Simulation summary

According to SevenNet-l3i5 (machine-learned potential), Si substituting for O in pyrite-type SnO2 [Pa-3] (1 in 16) has a substitution energy of 5.0 eV.

According to HSE06 hybrid DFT, the ordered Hf<sub>2</sub>Sn<sub>0.5</sub>Ge<sub>0.5</sub> (101) surface [P4/mcc, #124] (6.3 Å film) has an E<sub>vac</sub> − E<sub>F</sub> of 3.6 eV.